tetragonal NiIr (P4/mmm, No. 123)
functional: DFT-LDA
DOS within ~0.4 eV of EF: 1.428 states/eV per atom

orthorhombic BaSrHf₂O₆ (Imm2, No. 44)
functional: MACE-MPA-0 (machine-learned potential)
atomic volume: 14.4 A^3/atom

W3Co3Ge2Si (P-62m)
functional: GGA-PBEsol
DOS within ~0.2 eV of EF: 1.123 states/eV per atom
spin polarization P close to the Fermi level: -19.65 %
maximum site-projected spin moment: 0.520 Bohr magnetons

tetragonal Sc₃InN₄ (P4/mmm, No. 123)
functional: GGA-PBEsol
calculated band gap: 0.29 eV

WMoN2 (P-3m1), +3.6% biaxial strain in the (0001) plane
functional: GGA-PBE
DOS within ~0.2 eV of EF: 0.451 states/eV per atom
mean Fermi speed: 6.918 10⁵ m/s

In4Ga4SSe7 (Pm), -1.2% uniaxial strain along [010]
functional: CHGNet 0.3.0+D3(BJ) (machine-learned potential)
atomic volume: 25.6 A^3/atom

orthorhombic CdZnSn₄O₁₀ (Amm2, No. 38)
functional: LAK
average electron effective mass: 0.24 mₑ

orthorhombic BaAl₂HfO₆ (Imm2, No. 44)
functional: GGA-PBE
calculated minimum direct band gap: 3.896 eV

trigonal Al₃P₂As (P3m1, No. 156)
functional: GW (G₀W₀@LDA)
calculated minimum direct band gap: 2.787 eV

rhombohedral RuCo₂NiSi₈ (R3m, No. 160)
functional: PET-OMat-S (machine-learned potential)
bulk modulus B: 150 GPa

WMo3S4Se4 (Pm), -2% biaxial strain in the (001) plane
functional: rev-vdW-DF2
atomic volume: 18.6 A^3/atom

monoclinic GeSi₃C (Cm, No. 8), (001)-plane biaxial strain: +1%
functional: GGA-PBEsol
longest center-to-vertex distance in the Si coordination polyhedron: 2.380 Å
strain perpendicular to the (001) plane: -0.738 %

SiGa (F-43m)
functional: SevenNet-0 (machine-learned potential)
formation energy per atom: 0.12 eV/atom

hexagonal Ru₄GeSi (P6̄m2, No. 187)
functional: DFT-LDA
remark: doubtful: it includes the strain energy of another functional's geometry
formation energy per atom: -0.02 eV/atom

Ti3Ru2Al3 (Pmm2), +1.6% uniaxial strain along [100]
functional: GGA-PBE
atomic volume: 15.1 A^3/atom

trigonal PbCdSe₂ (P3m1, No. 156)
functional: r2SCAN+rVV10
average electron effective mass: 0.36 mₑ